DFT results

1. monoclinic ordered Hf0.5Zr0.5S1.75Te0.25 (Pm), Se on the S site (site 3 of 7), site fraction 1/14: rVV10 substitution energy E_sub 0.63 eV
2. tetragonal Ag8As (100) surface (I4/mmm), 17.3 Å thin film: TASK density of states within about 0.2 eV of the Fermi energy 0.294 states/eV per atom
3. tetragonal Pt5Fe4 (I4/mmm): HSE06 hybrid DFT density of states within about 0.4 eV of the Fermi energy 0.300 states/eV per atom, spin polarisation near the Fermi level -32.83 %, largest on-site spin moment 3.571 Bohr magnetons
4. hexagonal ordered Ba0.5Ca0.5As (P-6m2): r2SCAN+rVV10 calculated E_g (direct) 0.714 eV
5. tetragonal BiLa14Mg (P4/mmm): r2SCAN meta-GGA density of states within about 0.4 eV of the Fermi energy 1.349 states/eV per atom
6. tetragonal Al3Cu2Ru (P4/mmm), neutral Al vacancy (8-fold site), 24-atom simulation cell: optB88-vdW (remark: doubtful) density of states within about 0.4 eV of the Fermi energy 0.278 states/eV per atom
7. Fe4Pd4Ni5, (100) film, about 9 Å thick (on the ordered crystal's own axes): HSE06 hybrid DFT (remark: doubtful: the cells may be in different spin or electronic states, so their differences needn't come from the stated change) work function φ 4.22 eV
8. rhombohedral Al2Mn2V3 (10-11) surface (R-3m), 10.6 Å thin film: DFT (PBEsol) avg. NN distance r_NN 2.375 Å, slab thickness d between the centres of the outermost atoms 9.966 Å, closest atom–atom distance 2.309 Å
9. KNaCu2Te2 (P-3m1): r2SCAN+SOC calculated electronic band gap 0.97 eV
10. tetragonal Pt8Te (I4/mmm), neutral Pt vacancy (next to 11 Pt and 1 Te), in the platinum-rich limit, using a cell of 27 atoms: r2SCAN+SOC (remark: doubtful: it includes the strain energy of another functional's geometry) formation enthalpy 0.48 eV
11. tetragonal Ru2Ta (001) surface (I41/amd), 6.0 Å thin film: HSE06 hybrid DFT calculated electronic band gap 0.00 eV
12. tetragonal Ag4Au (110) surface (I4/mmm), 4.1 Å thin film: DFT (PBEsol) γ_surf 1.17 J/m²
13. 2H-CuAlO2 (P63/mmc), Mn substituting for Cu, 1 in 8: r2SCAN+rVV10 substitution energy E_sub -0.37 eV
14. Rh8In (I4/mmm): DFT (PBEsol) bulk elastic modulus 256 GPa
15. orthorhombic V2TiC2 (010) surface (Immm), 6.0 Å thin film: DFT (PBEsol) work function φ 4.10 eV
16. cubic ZnIrMnTi (110) surface (F-43m), 4.2 Å thin film: r2SCAN meta-GGA (remark: doubtful) γ_surf 1.78 J/m²